crystal	space group	system	functional	result	expt.
magnesium orthogermanate (Mg2GeO4)	I41/amd	-	MS-B86bl	reflectance at 589 nm 8.553 %; refractive index at 589 nm 1.827; extinction coefficient at 589 nm 0.000; refractive index at 193 nm 1.962; extinction coefficient at 193 nm 0.311	Mg2GeO4 (spinel, Fd-3m): refractive index = 1.768 (at 589 nm)
In2 Ir2 Sr1	Fmmm	-	DFT (PBEsol)	reflectance at 589 nm 55.19 %; refractive index at 589 nm 2.694; extinction coefficient at 589 nm 3.226; refractive index at 193 nm 1.508; extinction coefficient at 193 nm 1.784	-
As6 B1 In5	Pm	-	SCAN+rVV10	reflectance at 589 nm 37.74 %; refractive index at 589 nm 3.785; extinction coefficient at 589 nm 1.191; refractive index at 193 nm 1.200; extinction coefficient at 193 nm 2.456	-
B4 V1 Zr1	P6/mmm	Y(Zr), 1 in every 4 substituted	r2SCAN meta-GGA	reflectance at 589 nm 53.63 %; refractive index at 589 nm 2.932; extinction coefficient at 589 nm 3.136; refractive index at 193 nm 2.108; extinction coefficient at 193 nm 1.711	-
LiRhSe2	P-3m1	neutral Rh interstitial, 36-atom cell	DFT (PBEsol)	reflectance at 589 nm 48.24 %; refractive index at 589 nm 3.288; extinction coefficient at 589 nm 2.650; refractive index at 193 nm 1.763	-
germanium(IV) sulfide (GeS2)	P42/nmc	Pt(Ge), 1 in every 8 substituted	DFT-LDA	reflectance at 589 nm 32.15 %; refractive index at 589 nm 3.108; extinction coefficient at 589 nm 1.202; refractive index at 193 nm 1.889	-
Ba2 Mg6 Si3	P-62m	-	SCAN+rVV10	reflectance at 589 nm 50.95 %; refractive index at 589 nm 4.281; extinction coefficient at 589 nm 2.650; refractive index at 193 nm 0.613; extinction coefficient at 193 nm 1.670	-
rock-salt cadmium telluride	-	-	r2SCAN meta-GGA	reflectance at 589 nm 38.31 %; refractive index at 589 nm 4.120; extinction coefficient at 589 nm 0.707; refractive index at 193 nm 1.113	CdTe (zincblende, F-43m): refractive index = 2.75 (at 1400 nm, 300 K)
B1 Mg1 O3 Rb1	P213	neutral V(Rb), supercell of 24 atoms	EV93	reflectance at 589 nm 3.350 %; refractive index at 589 nm 1.448; extinction coefficient at 589 nm 0.013; refractive index at 193 nm 1.798; extinction coefficient at 193 nm 0.084	-
Fe1 Sc1 Si1	P-62m	-	DFT (PBEsol)	reflectance at 589 nm 52.47 %; refractive index at 589 nm 3.825; extinction coefficient at 589 nm 2.984; refractive index at 193 nm 1.678; extinction coefficient at 193 nm 2.133	-
Ag6 Ge1 O8 S1	I41/amd	-	r2SCAN meta-GGA	reflectance at 589 nm 18.57 %; refractive index at 589 nm 2.468; extinction coefficient at 589 nm 0.311; refractive index at 193 nm 1.739; extinction coefficient at 193 nm 0.686	-
Au4 Hf1 Zn3	Cmmm	-	r2SCAN meta-GGA	reflectance at 589 nm 69.82 %; refractive index at 589 nm 2.037; extinction coefficient at 589 nm 4.216; refractive index at 193 nm 1.217; extinction coefficient at 193 nm 1.781	-
In3Sn3GaBi	Pmm2	-	DFT (PBEsol)	reflectance at 589 nm 85.26 %; refractive index at 589 nm 1.778; extinction coefficient at 589 nm 6.366; refractive index at 193 nm 0.214; extinction coefficient at 193 nm 1.949	-
Ag3 Al2 Co1 Ti2	C222	-	TASK	reflectance at 589 nm 51.57 %; refractive index at 589 nm 3.243; extinction coefficient at 589 nm 2.964; refractive index at 193 nm 1.622; extinction coefficient at 193 nm 2.128	-
Ag4 S4 Se1 Te1	Cm	-	r2SCAN meta-GGA	reflectance at 589 nm 34.83 %; refractive index at 589 nm 2.812; extinction coefficient at 589 nm 1.652; refractive index at 193 nm 1.377; extinction coefficient at 193 nm 1.683	-
Al6 Fe1	Cmcm	-	DFT (PBEsol)	reflectance at 589 nm 62.58 %; refractive index at 589 nm 4.864; extinction coefficient at 589 nm 4.196; refractive index at 193 nm 0.479; extinction coefficient at 193 nm 2.540	-